1. AgCuSe (copper silver selenide) (space group C2/m): r2SCAN interband ε2 (3 eV) 10, interband ε2 (5 eV) 7.1
2. HfPd2Pt (space group I4/mmm): r2SCAN interband ε2 (3 eV) 18, interband ε2 (5 eV) 12
3. Al3Mg3Sc2 (space group Pm): r2SCAN interband ε2 (3 eV) 15, interband ε2 (5 eV) 7.5
4. Fe4NdP12 (space group Im-3): r2SCAN interband ε2 (3 eV) 17, interband ε2 (5 eV) 19
5. MgPt7 (space group Fm-3m): r2SCAN interband ε2 (0.5 eV) 99, interband ε2 (0.75 eV) 62, interband ε2 (1 eV) 44, interband ε2 (1.25 eV) 36, interband ε2 (1.5 eV) 24, interband ε2 (2 eV) 15
6. Ca2Pt2InSn3 (space group Cm): r2SCAN interband ε2 (3 eV) 12, interband ε2 (5 eV) 6.4
7. CuGa3In (space group P2_1/m): r2SCAN interband ε2 (0.5 eV) 149, interband ε2 (0.75 eV) 147, interband ε2 (1 eV) 108, interband ε2 (1.25 eV) 72, interband ε2 (1.5 eV) 50, interband ε2 (2 eV) 28
8. BaScO3 (space group Pm-3m): r2SCAN interband ε2 (3 eV) 0.04, interband ε2 (5 eV) 0.01
9. Ge2PtRuY (space group I-4m2): r2SCAN interband ε2 (0.5 eV) 35, interband ε2 (0.75 eV) 33, interband ε2 (1 eV) 25, interband ε2 (1.25 eV) 20, interband ε2 (1.5 eV) 19, interband ε2 (2 eV) 19
10. Al2CaLaSi2 (space group P-3m1): r2SCAN interband ε2 (3 eV) 15, interband ε2 (5 eV) 8.5
11. PdPt2Sn6 (space group P-3m1): r2SCAN interband ε2 (0.5 eV) 48, interband ε2 (0.75 eV) 37, interband ε2 (1 eV) 28, interband ε2 (1.25 eV) 18, interband ε2 (1.5 eV) 18, interband ε2 (2 eV) 30
12. CuAu8Ge2 (space group C2/m): r2SCAN interband ε2 (0.5 eV) 92, interband ε2 (0.75 eV) 74, interband ε2 (1 eV) 52, interband ε2 (1.25 eV) 38, interband ε2 (1.5 eV) 29, interband ε2 (2 eV) 19
13. Mg6NiAg2 (space group P-62m): r2SCAN interband ε2 (0.5 eV) 113, interband ε2 (0.75 eV) 65, interband ε2 (1 eV) 34, interband ε2 (1.25 eV) 23, interband ε2 (1.5 eV) 20, interband ε2 (2 eV) 18
14. HfZr2Au (space group P4/mmm): r2SCAN interband ε2 (3 eV) 12, interband ε2 (5 eV) 8.1
15. In2Mg5 (space group Cmcm): r2SCAN interband ε2 (0.5 eV) 80, interband ε2 (0.75 eV) 58, interband ε2 (1 eV) 49, interband ε2 (1.25 eV) 64, interband ε2 (1.5 eV) 53, interband ε2 (2 eV) 24
16. Al4Ca2IrPd (space group Amm2): r2SCAN interband ε2 (3 eV) 9.7, interband ε2 (5 eV) 5.2
17. SrScZn17 (space group R3m): r2SCAN interband ε2 (0.5 eV) 143, interband ε2 (0.75 eV) 74, interband ε2 (1 eV) 39, interband ε2 (1.25 eV) 31, interband ε2 (1.5 eV) 30, interband ε2 (2 eV) 29
18. La3Pd4Si2 (space group C2/m): r2SCAN interband ε2 (3 eV) 11, interband ε2 (5 eV) 7.8
19. PSb2Ti4 (space group Pbam): r2SCAN interband ε2 (0.5 eV) 52, interband ε2 (0.75 eV) 35, interband ε2 (1 eV) 29, interband ε2 (1.25 eV) 24, interband ε2 (1.5 eV) 21, interband ε2 (2 eV) 17
20. ordered NiGe0.75Si0.25 (space group Pm): r2SCAN interband ε2 (3 eV) 14, interband ε2 (5 eV) 13
21. V5CrAl2 (space group I4/mmm): r2SCAN interband ε2 (0.5 eV) 14, interband ε2 (0.75 eV) 38, interband ε2 (1 eV) 53, interband ε2 (1.25 eV) 44, interband ε2 (1.5 eV) 38, interband ε2 (2 eV) 38
22. Cd2InLi2Pd2Sn (space group P-4m2): r2SCAN interband ε2 (3 eV) 12, interband ε2 (5 eV) 4.9
23. Zr3Pd3Zn2Al (space group Amm2): r2SCAN interband ε2 (3 eV) 13, interband ε2 (5 eV) 9.8
24. Al7Sr3Zn2 (space group R-3m): r2SCAN interband ε2 (3 eV) 14, interband ε2 (5 eV) 3.8